Simulation summary

NbCo2CdP3 (space group Pm)
functional: r2SCAN+rVV10
magnetic moment per atom: 0.00 μB per atom

TaSc2CuN4 (space group P21/m, #11)
functional: r2SCAN meta-GGA
magnetic moment per atom: 0.00 μB per atom

Li2Mn2S3O12 (space group Pbcn, #60)
functional: r2SCAN+U
magnetic moment per atom: 0.00 μB per atom

Au2GeMoO6 (space group C2221)
functional: r2SCAN meta-GGA
magnetic moment per atom: 0.00 μB per atom